the Pb2HgO2Cl2 (110) surface [C2/m] (11.0 Å film) was studied in LDA, where its ionization energy equals 6.2 eV.
The (010) surface of K5AuCl4 [C2/m] (6.7 Å film) was studied in optPBE-vdW, where its ionization energy equals 4.9 eV.
Within r²SCAN, the (110) surface of NiMoO4 [Cmcm] (4.7 Å film) is found to have an ionization energy of 7.2 eV.
Within vdW-DF, the LaInPo2 (110) surface [Amm2] (9.7 Å film) is found to have an ionization energy of 3.7 eV.
A 2D sheet of TiGeTe4 [Cmc2_1] (2 layers) was studied in HSE06+D3(BJ), where its ionization energy equals 4.9 eV.
Within HSE12s, the Pb4SnSe4Te (010) surface [Cm] (4.3 Å film) is found to have an ionization energy of 5.0 eV.
Within PBEsol, the (001) surface of Ba2PbF6 [Immm] (6.4 Å film) is found to have an ionization energy of 5.2 eV.
Within HSE06, the BaSr2O3 (100) surface [Immm] (5.5 Å film) is found to have an ionization energy of 3.4 eV.
Within PBEsol+D3(BJ), the (111) face of cubic diamond (C) (4.1 Å film, hydrogen-capped) is found to have an ionization energy of 4.0 eV.
Within HSE06, a 2D sheet of CuI is found to have an ionization energy of 5.6 eV.
P substituting for O in a sheet of MoTlOCl4 (1 in 4) was studied in r²SCAN, where its ionization energy equals 6.6 eV.
A neutral Se vacancy (site 1 of 2) in a sheet of Mo2SSe2Te (36-atom cell) was studied in mBEEF (remark: doubtful), where its ionization energy equals 5.0 eV.
Within HSE06+D3, a 2D sheet of Li2SeI6 [R-3] (1 layer) is found to have an ionization energy of 7.0 eV.
Within sX-LDA, the ordered Ga0.5In0.5As (110) surface [Pmc2_1] (10.7 Å film) is found to have an ionization energy of 5.4 eV.
the Cs4TlCl5 (110) surface [I4] (7.6 Å film) was studied in LDA, where its ionization energy equals 5.3 eV.
the Cs2RbGaF6 (110) surface [Fm-3m] (9.7 Å film) was studied in r²SCAN, where its ionization energy equals 7.4 eV.
A sheet of NbSn3S8 was studied in PBEsol (remark: doubtful: the k-points may have missed a band edge, or a crossing of bands), where its ionization energy equals 5.7 eV.
Within sX-LDA, the CsInBr2 (001) surface [C2/c] (16.7 Å film) is found to have an ionization energy of 4.8 eV.
Within HSE06, a 2D sheet of MoO2Cl2 is found to have an ionization energy of 9.1 eV.
the LuSeO3F (010) surface [P2_1/m] (6.9 Å film) was studied in r2SCAN+D4, where its ionization energy equals 6.9 eV.
Within r2SCAN+D3(BJ)-ATM, the Li2BaGeO4 (100) surface [I-42m] (10.8 Å film) is found to have an ionization energy of 6.0 eV.
The (010) surface of LiO [Pnma] (9.8 Å film) was studied in PBEsol, where its ionization energy equals 5.1 eV.
Within r²SCAN, the ordered Hg0.2Zn0.8Te (100) surface [Imm2] (6.5 Å film) is found to have an ionization energy of 5.4 eV.
Within r2SCAN+D3(BJ), the B2 CsH (110) surface (13.1 Å film) is found to have an ionization energy of 3.0 eV.
Se at the Br position (site 2 of 3) in a sheet of AuAlClBr3 (1 in 18) was studied in HSE06 (remark: doubtful), where its ionization energy equals 7.5 eV.
the RuPS (100) surface [P2_1/c] (10.7 Å film) was studied in r²SCAN, where its ionization energy equals 5.3 eV.
Within r²SCAN, the BaWN3 (001) surface [C2/m] (12.4 Å film) is found to have an ionization energy of 3.4 eV.
Within HSE06, the InGeGaTe3 (11-20) surface [P3m1] (4.2 Å film) (remark: doubtful: this k-mesh is coarse for a metal) is found to have an ionization energy of 5.3 eV.
the lonsdaleite Si (10-11) surface (7.3 Å film, hydrogen-capped) was studied in r²SCAN, where its ionization energy equals 4.9 eV.
Within HSE12, the Al5PAsSb3 (11-20) surface [R3m] (6.3 Å film) is found to have an ionization energy of 5.6 eV.
A sheet of Mg3Sn5O8 [Cmm2] (1 layer) was studied in r2SCAN+D3(BJ) (remark: doubtful), where its ionization energy equals 5.2 eV.
the Rb2VSe5 (001) surface [C2] (14.8 Å film) was studied in r2SCAN+rVV10 (remark: not the ground state), where its ionization energy equals 4.3 eV.